Calculated properties

Crystal & Symmetry & System & Functional & Result \\
\hline
TiNiAl & P3m1 & - & PBE & average DOS within approximately ±0.2 eV of the Fermi level 1.065 states/eV per atom; average Fermi velocity 2.343 10⁵ m/s \\
MgZn$_{2}$O$_{3}$ & No. 44 & +1.6% equibiaxial strain in (001), other strain components zero & PBEsol & avg. NN distance r$_{NN}$ 1.989 Å; shortest Mg–neighbor distance in the first coordination shell 1.984 Å; longest Mg–X distance (X = first-shell neighbor) 1.994 Å \\
TlTaO4 & Cmc21 & - & PBE & calculated lowest direct bandgap 0.993 eV \\
orthorhombic CaTiO$_{3}$ & - & biaxial ε$_{∥}$ = +2%, (001) plane & rigid-ion Morse (force field) & total energy per atom referenced to zero strain 9.545 meV/atom; direction-averaged in-plane stress σ$_{ip}$ (positive for tension) 6.601 GPa \\